DFT results

* chalcopyrite MgSnAs2 [I-42d], (110) surface, 8.7 Å film: HSE06 hybrid DFT computed smallest direct gap 1.712 eV
* zinc-blende ZnS [F-43m]: PBEsol+D3(BJ) computed E_gap 2.51 eV; vs measured: band gap 3.7 eV (zincblende, 300 K)